Computed values

ordered Al0.25Ga0.75N in P3m1, neutral Al vacancy (VAl), 32-atom cell, from the pure elements by TPSS (remark: doubtful: it includes the strain energy of another functional's geometry) -> energy of formation 8.71 eV
TaNb2VO8 in P-1 by CHGNet 0.3.0 (machine-learned potential) (remark: doubtful: the cell and its end members may not have kept one structure) -> alloy formation enthalpy from the C2/m parent compounds TaNb3O8 and TaV3O8 -91.36 meV per atom
ilmenite TiFeO3 in R-3 by HSEsol -> max. atomic spin moment ms 3.442 μB; vs measured: ordered moment = 4 μB (ilmenite, for Fe)
NaLiNb2O6 in R3 by GGA-PBEsol -> calculated maximum bandgap in the neighbourhood of the Fermi energy 3.091 eV, calculated energy separation between the highest filled and lowest empty states 3.091 eV
ε-FeSi-type NiSi, neutral Ni vacancy (VNi), 32-atom cell by WC -> DOS near EF (about ±0.4 eV) 0.374 states/eV per atom
In2GaAl3As6 in C2/m, neutral In vacancy, 36-atom cell by r2SCAN+rVV10 -> DOS near EF (about ±0.4 eV) 0.343 states/eV per atom
(001) rutile-type ZrO2 surface, 4.8 Å film by GGA-PBEsol -> E_surf 2.17 J m⁻²; vs measured: ZrO2 (phase not stated): mean surface energy = 0.6 J/m²
BiGaTe3 in C2/m by MACE-MPA-0 (machine-learned potential) -> bulk elastic modulus 32 GPa
RuCoNi2Si8 in Cmmm, Cu substituting for Ni (CuNi), 1 in 4 by GGA-PBE -> a-axis lattice constant 7.826 Å, lattice parameter b 10.91 Å, unit cell dimension c 3.885 Å, mean distance between the dopant and its 8 nearest neighbours 2.419 Å, change in cell volume per atom 1.279 %
(10-10) Ta2NbC3 surface in P-3m1, 5.5 Å film by GGA-PBE -> DOS near EF (about ±0.2 eV) 0.362 states/eV per atom
t-HfO2 by DFT-LDA -> calculated energy gap 4.49 eV; vs measured: HfO2 (monoclinic, P21/c): band gap = 5.7 eV
ordered Sn0.1Si0.4Ge0.5 in Cm, B substituting for Si (BSi) (site 3 of 4), 1 in 12 by DFT-LDA (remark: doubtful) -> substitutional energy 0.78 eV
chalcopyrite LiInTe2 in I-42d, neutral antisite Te on the In sublattice (TeIn), 32-atom cell by r2SCAN+D3(BJ)-ATM (remark: doubtful: the moment doesn't fit the electron count, so bands are partly filled on this k-mesh) -> M_tot per cell 0.778 μB, max. atomic spin moment ms 0.309 μB
GaAl2N3 in P3m1, Sn substituting for Ga (SnGa), 1 in 4 by GGA-PBEsol (remark: doubtful) -> M_tot per cell 0.425 μB, max. atomic spin moment ms 0.040 μB
HfSi2N4 in P21/m by GGA-PBEsol -> avg. distance from Hf to its 4 NNs 2.033 Å
Si2CGe in R3m by PBE+D3(BJ) -> DOS near EF (about ±0.2 eV) 0.181 states/eV per atom